Zn2STe (R3m, No. 160), biaxially strained by -0.8% in the (0001) plane by GLLB-SC → hole mass (harmonic mean over directions) 0.253 m_e
Cd2Zn3S3Se2 (R3m, No. 160), biaxially strained by -0.8% in the (0001) plane by r2SCAN+rVV10 → calculated band gap 1.7 eV
GaBP2 (R3m, No. 160) by PBEsol → elastic constant C33 281.8 GPa, elastic constant C44 73.50 GPa, Poisson's ratio (Hill average) 0.208, Vickers hardness (empirical estimate) 12.18 GPa, longitudinal speed of sound in a polycrystal 7.603 km/s, transverse speed of sound in a polycrystal 4.616 km/s
intermetallic TiCd2 (P63/mmc, No. 194) by SevenNet-0 (machine-learned potential) → elastic constant C11 99.44 GPa, elastic constant C12 43.44 GPa, elastic constant C13 52.33 GPa, elastic constant C33 139.7 GPa, elastic constant C44 -26.40 GPa
potassium lanthanum ruthenium oxide KLaRu2O6 (P4/mmm, No. 123) by SevenNet-l3i5 (machine-learned potential) → bulk modulus 168 GPa
barium niobium tin oxide Ba2NbSnO6 (P4/mmm, No. 123), +1.5% biaxial strain parallel to (001), zero out-of-plane strain by PBE (remark: doubtful) → energy relative to the unstrained cell 6.008 meV/atom
MgSiAs2 (Pna21, No. 33), at the lattice parameters of MgSiP2 by PBE → hole mass (harmonic mean over directions) 0.358 m_e
PbGeSi14 (P-42m, No. 111), biaxially strained by -1% in the (100) plane by PET-MAD-S 1.6 (machine-learned potential) → energy relative to the unstrained cell 1.720 meV/atom, mean in-plane stress, positive in tension -1.344 GPa
Hf4SnGeSi2O16 (P-4m2, No. 115), biaxially strained by +1.5% in the (001) plane by PET-OMat-S+D3(BJ) (machine-learned potential) → energy relative to the unstrained cell 5.697 meV/atom, mean in-plane stress, positive in tension 5.051 GPa
InGa2As3 (P63mc) by HSE06+D3(BJ) → calculated band gap 0.7 eV
strontium bismuth niobium oxide Sr2BiNbO6 (P4/mmm, No. 123) by PBE (remark: without LO-TO splitting) → highest zone-center phonon frequency 748 cm-1
In2GaAlO6 (P-6m2), +3% biaxial strain in the (11-20) plane, other dimensions held by PBE (remark: doubtful) → hole mass (harmonic mean over directions) 2.034 m_e, energy relative to the unstrained cell 23.00 meV/atom